Simulation summary

crystal & space group & method & total magnetic moment per atom [μ_B/atom] \\
\hline
VRu$_4$Be$_3$ & Im-3m & r²SCAN & 0.00 \\
Cs$_2$CrSnCl$_6$ & I4/mmm & r²SCAN & 0.40 \\